Computed values

When orthorhombic Sr2Ag [Pnnm] (4 GPa) is calculated with r²SCAN, the lattice parameter a is 7.088 angstrom, the b-axis lattice constant is 7.495 angstrom, the cell length c is 4.181 angstrom, the density is 4.233 g/cm³, the mean nearest-neighbor separation is 3.055 angstrom and the shortest Ag–neighbor distance in the first coordination shell is 3.055 angstrom.